r²SCAN predicts that L12 Pd3Sn in Pm-3m (-3% biaxial strain in the (111) plane) has a strain energy of 29.71 meV per atom and a mean in-plane normal stress in the tension-positive convention of -10.68 GPa.

GFN1-xTB (tight binding) predicts that In2Ga3As5 in Imm2 (+3% biaxial strain in the (001) plane) has a strain energy of 9.714 meV per atom and a mean in-plane normal stress in the tension-positive convention of 2.040 GPa.

GFN1-xTB (tight binding) predicts that W (wolfram) (-1.5% uniaxial strain parallel to [111]) has a strain energy of 5.179 meV per atom and a uniaxial stress σ (positive in tension) of -7.067 GPa.

r²SCAN gives Ag2SnSe3 in Cmc21 (-3% biaxial strain in the (001) plane) a strain energy of 10.12 meV per atom and a mean in-plane normal stress in the tension-positive convention of -1.877 GPa.

PET-OMAD-S (machine-learned potential) gives V5S4 in I4/m (+1% uniaxial strain parallel to [001]) a strain energy of 1.034 meV per atom and a uniaxial stress σ (positive in tension) of 2.411 GPa.

rVV10 predicts that In2AsP in P4/mmm (applied [001]–[110] shear of +2.25%) (remark: doubtful: the k-mesh, or the interpolation on it, may be too coarse) has a strain energy of 0.728 meV per atom and a shear stress component of 0.487 GPa.

PET-OMat-S (machine-learned potential) gives HfTiZr4Si4 in P4/m (-1% (001) biaxial strain) a strain energy of 2.533 meV per atom and a mean in-plane normal stress in the tension-positive convention of -2.220 GPa.

PET-OMat-S (machine-learned potential) predicts that NbNi2 in Fd-3m (+1.6% biaxial (001) strain at constant perpendicular cell length) has a strain energy of 8.834 meV per atom and a mean in-plane normal stress in the tension-positive convention of 6.544 GPa.

rigid-ion Morse (force field) gives MgZn2O3 in P3m1 (-1.2% uniaxial strain along [11-20]) a strain energy of 0.532 meV per atom and a uniaxial stress σ (positive in tension) of -1.210 GPa.

PET-OMAD-S (machine-learned potential) predicts that Li5PS4Cl2 in Amm2 (-3% uniaxial strain parallel to [010]) has a strain energy of 1.948 meV per atom and a uniaxial stress σ (positive in tension) of -1.152 GPa.

PBEsol predicts that stannite Cu2HgGeS4 in I-42m (+2% (100) biaxial strain) has a strain energy of 3.557 meV per atom and a mean in-plane normal stress in the tension-positive convention of 1.496 GPa.

PET-OMAD-S (machine-learned potential) gives Cs2GeCl5Br in I4mm (-1.5% uniaxial strain along [001]) a strain energy of 0.289 meV per atom and a uniaxial stress σ (positive in tension) of -0.198 GPa.

PET-OMAD-S (machine-learned potential) gives Ba3In2O6 in I4/mmm (+1.5% uniaxial strain along [100], other dimensions held) a strain energy of 1.684 meV per atom and a uniaxial stress σ (positive in tension) of 2.055 GPa.

MACE-MPA-0 (machine-learned potential) gives Sn3CdS4 in Pm-3m (-0.8% biaxial strain in the (001) plane) a strain energy of 1.135 meV per atom and a mean in-plane normal stress in the tension-positive convention of -0.960 GPa.

EAM (force field) predicts that Zr2TiCo3Cu6 in Fmmm (-0.8% (001) biaxial strain) (remark: doubtful: it relaxed to a cell whose proportions differ from the given one's by over 8%) has a strain energy of 1.198 meV per atom and a mean in-plane normal stress in the tension-positive convention of -1.805 GPa.

r²SCAN predicts that Ti3Al (trititanium aluminide) in P63/mmc (-2.4% (10-10) biaxial strain) has a strain energy of 13.98 meV per atom and a mean in-plane normal stress in the tension-positive convention of -5.779 GPa.

PET-MAD-S 1.6 (machine-learned potential) predicts that In5GaN5As in Cm (-1% (001) biaxial strain) has a strain energy of 1.905 meV per atom and a mean in-plane normal stress in the tension-positive convention of -1.887 GPa.

GFN1-xTB (tight binding) predicts that Nb7Ni in R-3m (-0.5% uniaxial strain parallel to [11-20]) has a strain energy of 0.088 meV per atom and a uniaxial stress σ (positive in tension) of -0.442 GPa.

PET-OMat-S (machine-learned potential) gives Ti2Sn in P63/mmc (-2.4% biaxial strain in the (10-10) plane) a strain energy of 14.35 meV per atom and a mean in-plane normal stress in the tension-positive convention of -5.397 GPa.

PBEsol predicts that Rb2SiSb2 in Ibam (+0.5% biaxial strain in the (010) plane) has a strain energy of 0.264 meV per atom and a mean in-plane normal stress in the tension-positive convention of 0.220 GPa.

PET-OMat-S (machine-learned potential) gives Mn3Sn2 in Pnma (-2.25% biaxial (001) strain at constant perpendicular cell length) a strain energy of 6.967 meV per atom and a mean in-plane normal stress in the tension-positive convention of -2.910 GPa.

r2SCAN+D3(BJ) gives BiNS2F6 in Cmmm (+0.75% shear strain between [100] and [010]) a strain energy of -0.002 meV per atom and a shear stress component of 0.013 GPa.

r2SCAN+D3(BJ) predicts that C7H11NO5 in P-1 (-2% uniaxial strain parallel to [010]) has a strain energy of 0.174 meV per atom and a uniaxial stress σ (positive in tension) of -0.337 GPa.

SCAN+rVV10 predicts that K6AsBi in P-6m2 (-0.5% (10-10) biaxial strain) has a strain energy of -0.008 meV per atom and a mean in-plane normal stress in the tension-positive convention of -0.146 GPa.